{"formula": "double perovskite AlO6Sr2Ta", "sg": "Fm-3m, #225", "case": "(100) slab", "xc": "r²SCAN", "surface energy per unit area [J m⁻²]": 1.43}
{"formula": "Sr3Zr2O6", "sg": "Cmc21", "case": "(100) surface", "xc": "r²SCAN", "surface energy per unit area [J m⁻²]": 0.93}
{"formula": "HfZrCN", "sg": "P4/mmm", "case": "(110) surface", "xc": "r²SCAN", "surface energy per unit area [J m⁻²]": 1.67}
{"formula": "Cs2Cd6S7", "sg": "P-421m", "case": "(101) surface", "xc": "r2SCAN+rVV10", "surface energy per unit area [J m⁻²]": 0.55}
{"formula": "hexagonal BMg3Pt5", "sg": "P6_3/mcm, #193", "case": "(20-21) slab", "xc": "r²SCAN", "surface energy per unit area [J m⁻²]": 1.13}
{"formula": "tetragonal AsCa4LaSe4", "sg": "I4/m, #87", "case": "(100) slab", "xc": "r2SCAN+rVV10", "surface energy per unit area [J m⁻²]": 0.75}
{"formula": "Mg2TlSn2As5", "sg": "P-4", "case": "(001) surface", "xc": "r2SCAN+rVV10", "remark": "may be polar", "surface energy per unit area [J m⁻²]": 0.83}
{"formula": "tetragonal Ca2Mg9Rh4", "sg": "I4/mmm, #139", "case": "(001) slab", "xc": "r²SCAN", "surface energy per unit area [J m⁻²]": 0.93}